Calculated properties

Compound  Space group  System  Method  Remark  Result
MgBeSn₂As₄  I4̄  -  HSE06 hybrid DFT  -  calculated E_gap 1.27 eV
Zr2InN  P63/mmc  (0001) surface  r2SCAN meta-GGA  -  E_surf 1.86 J/m^2
ScAl₂CON  P3m1  -  r2SCAN with independent particles and HSE06's gap, where absorption reaches 1 per μm  by direct transitions alone, 0.71 eV above the indirect gap  photon energy at which the absorption coefficient reaches 1 μm⁻¹ 4.02 eV
Ca₃Mg₂Zn₉  Immm  -  r2SCAN meta-GGA  -  net magnetization 0.00 μ_B/atom